ωB97M-V/SMD//B3LYP-D4 with no outer waters gives [Co(C2H8N2)2(H2O)2]²⁺ + C2H8N2 = [Co(C2H8N2)3]²⁺ + 2 H2O (aqueous) (ligand, in any protonation state: ethylenediamine) (remark: this method missed its lab check; the method's mean absolute error on like measurements is 9.3 log units) a log K for binding at 25 °C of 8.4 and a ΔrG° at 25 °C of -47.7 kJ/mol. HSE06 hybrid DFT gives a Te_P-V_Ga pair in zinc-blende GaP (space group F-43m, cubic) (charge -1, spin 1/2, about Cs symmetry, nucleus: P with 3 Ga at 2.31 to 2.33 Å, 3.73 Å from the atom with the most spin, mean of 2 alike) a Voronoi spin population of the atom of 0.031 electrons, a site-projected net spin of s character (PAW sphere) of 0.003 electrons and a p-projected spin magnetization within the atom's PAW sphere of 0.017 electrons. r2SCAN meta-GGA gives the point defect Rh_Ti in rutile (TiO2) (m = 2 μB (q = +1) and 1 μB (q = 0), metastable geometry for q = +1 and 0) (remark: depends on the cell's size; such values missed their lab check) a 0 K emission peak width (FWHM) for capture of a CBM electron by the +1 charge state of 0.45 eV. B3LYP-D4/C-PCM gives the first transition state in the aqueous cleavage of the Si-N bond of Si(OH)F2-NHSiH3 (a cluster model of silicon nitride) by HF with H3PO4 (3 further explicit waters, etchant at 1 mol/L, its parts already together, associative path; at this point: Si-F forms) an internuclear distance of the scissile Si–N bond to the leaving group of 1.715 Å, an unsigned wavenumber of the imaginary mode of 152 1/cm, a length of the partially formed Si-F bond of 2.347 Å and an attack angle relative to the bond to the leaving group of 82 deg.